Computed values

Calculations on a V(N)-V(Ga) pair in wurtzite GaN (total spin moment of 1 μB in the +3 charge state and 2 μB in the +2 charge state) with HISS (remark: the spin is unsure; may be a broken-symmetry spin state; such values missed their lab check) yield a classical (Franck-Condon) emission energy for radiative electron capture at charge +3 of 2.73 eV and an optical ionization energy (vertical) for hole detrapping from charge +3 of 1.33 eV.
Calculations on the reaction Hf(py)2* + 4 F* → HfF4(py)2(g) (py = pyridine) at the added Hf atom (originally bonded to 6 F) on HfF4 (100) with one HfF4 unit added (surface unit cell of 1.52 nm²) with RPBE//r²SCAN+rVV10 (remark: not checked against measurements) yield a desorption energy of the etching product of -0.28 eV.
With scalar-relativistic ωB97M-V, we obtain for an isolated pair of neutral Mg and K atoms (lowest electronic state found, relative to the separate atoms) (remark: not checked against measurements) a potential energy of interaction with the atoms 0.4 Å apart of 1096.0 eV, a potential energy of interaction with the atoms 0.45 Å apart of 802.3 eV, a potential energy of interaction with the atoms 0.5 Å apart of 591.5 eV, a potential energy of interaction with the atoms 0.6 Å apart of 341.6 eV, a potential energy of interaction with the atoms 0.7 Å apart of 213.6 eV and a potential energy of interaction with the atoms 0.8 Å apart of 143.5 eV.
Calculations on the O_3≡Ge• center near the Ge(001)/nitrided GeO2 interface (5.1 Å into the amorphous GeO2 from interface 1, total charge 0, reaction: Ge• + H2 → Ge-H + H) with RPBE (remark: one path at one site in one model; the end was held apart, and is no minimum; not checked against measurements) yield a relative energy of the final state (zero: separated neutral dangling bond and H2 gas molecule) of 1.56 eV.
With r²SCAN with half a core hole, we obtain for an O atom (neighbours Zn at 1.94 Å (which has 4 O), Zn at 2.05 Å (4 O), In at 2.11 Å (4 O), In at 2.41 Å (6 O)) in amorphous InGaZnO4 of low density (5.24 g/cm³) (defect-free, quenched sample 4, 1 eV broadening, energy scale calibrated to ZnO's measured peak) (remark: not checked against measurements; a learned potential made the glass) an O K-edge σ_abs at peak 1 of 2 of 1.36 Mb and a σ_peak (O K-edge, 2nd of 2 peaks) of 0.45 Mb.
With PBE0-D3(BJ)/SMD//B3LYP-D4, we obtain for H3PO4 + SiF2(OH)(OSiH3) → SiF2(OH)(OP(O)(OH)2) + SiH3(OH) in water (undissociated species, c = 1 mol/L, pure H2O as implicit solvent only) (remark: checked against only a few measurements) a reaction free energy at 25 °C of 22.6 kJ/mol.
Calculations on CH2C(O)CH2O* + O* -> CH2C(O)CHO* + OH* on Cu (111) with r²SCAN+rVV10//rev-vdW-DF2 (remark: not checked against measurements) yield a reaction energy at infinite separation of the adsorbed species of 0.01 eV.
With scalar-relativistic Hartree-Fock, we obtain for a two-atom system of uncharged B and Os in free space (lowest potential curve found, separated-atom asymptote set to zero) (remark: not checked against measurements) a potential energy of interaction with the atoms 0.5 Å apart of 592.2 eV and a potential energy of interaction with the atoms 0.6 Å apart of 331.7 eV.
Calculations on a two-atom system of uncharged K and Fe in free space (different orbitals for different spins, lowest state found) with scalar-relativistic CCSD(T) (remark: unlike r2SCAN's) yield a number of unpaired electrons (n_α − n_β) at r = 1.6 Å of 3.
Calculations on gaseous AsO2Br (name: bromodioxoarsenic) with ωB97M-V//ωB97X-D3(BJ) yield a weight of O-centered 2p orbitals in the vertical-ionization hole orbital of 84 %, a weight of Br-centered 4p orbitals in the vertical-ionization hole orbital of 14 % and a hole-orbital RMS radius (vertical ionisation) of 1.6 angstrom.
Calculations on w-Al0.75Sc0.25N:La with La at 12.5% of cation sites (no applied stress, one SQS realization with cell contents Al30Sc12La6N48, uniformly poled (one domain)) with LDA (remark: not checked against measurements) yield a C11 of 237 GPa, a C12 of 138 GPa, a C13 of 121 GPa, a C33 of 206 GPa and a C44 of 73 GPa.
With transition-state theory on HSE06-D3(BJ)//r²SCAN+rVV10, we obtain for methylsilane adsorbed on amorphous SiO2 with 4.1 OH per nm² (1.45 nm² cell) (remark: not checked against measurements; one patch of a glass that a learned potential made; the slab has a lower form) an Arrhenius desorption activation energy of the intact molecule at 250 °C of 0.49 eV, a base-10 logarithm of the rate constant for desorption of the intact molecule in s⁻¹ at 150 °C of 9.2, a base-10 logarithm of the rate constant for desorption of the intact molecule in s⁻¹ at 250 °C of 10.3, a base-10 logarithm of the rate constant for desorption of the intact molecule in s⁻¹ at 350 °C of 11.0 and a base-10 logarithm of the rate constant for desorption of the intact molecule in s⁻¹ at 450 °C of 11.5.
Calculations on the elementary step cyclo[CH(SiI)CHCHCHCH]_ads → Cp_ads + SiI_ads at the silicon-terminated NbSi2(10-12) surface with RPBE//rev-vdW-DF2 (remark: not checked against measurements; a pose with a barely broken bond is lower) yield a reaction energy at infinite separation of the adsorbed species of -0.54 eV.
Calculations on the reaction Al(iPr-amd)Cl* → Al(iPr-amd)* + Cl* on Al/Ni-terminated NiAl(110) (iPr-amd: N,N'-diisopropylacetamidinate) with optB88-vdW//rev-vdW-DF2 (remark: the same calculation in rev-vdW-DF2 missed its lab check; the top lies below the separated reactants or products) yield an activation energy from the adsorbed reactant of 0.41 eV.
With r²SCAN, we obtain for an O atom (bonded to 3 In and 1 Zn; 2.64 Å from the defect) (the higher in shift of 2 such) at an O vacancy holding one H (charge +1; as H on metal; the missing O was bonded to 3 In and 1 Ga; nearest metals Ga at 1.8 Å, In at 2.2 Å, In at 2.3 Å, In at 2.3 Å and In at 3.4 Å) in amorphous 5:1:3 indium-gallium-zinc oxide (remark: not checked against measurements; a learned potential made the glass; without the cell's charged background, about 0.2 eV higher per unit of positive charge; with the core hole its sign may differ) a ΔE_B(O 1s, initial state) with respect to the pristine-film O average of 0.29 eV and an initial-state ΔBE(O 1s) vs. the same atom without the defect of 0.36 eV.
With transition-state theory on rev-vdW-DF2//r²SCAN+rVV10, we obtain for the reaction O-H* + Ru(tmm)(CO)3 → O-Ru(CO)3(tmm·H)* (Ru(tmm)(CO)3 = tricarbonyl(trimethylenemethane)ruthenium) at a full inhibitor layer of butylphosphonic acid (bound by BuPO3H2 + OH* → PC4H10O3* + H2O; 3.3 per nm²) on amorphous HfO2 film surface with an areal OH density of 6.7/nm² (in-plane cell area 1.19 nm², pressure of the gas 10 Pa) (remark: not checked against measurements; a higher saddle may lie on the way; from a constrained structure, not a true saddle; one patch of a glass that a learned potential made; with estimated vibrations) a log10 of the forward rate constant from the adsorbed state (s⁻¹) at 250 °C of -14.4.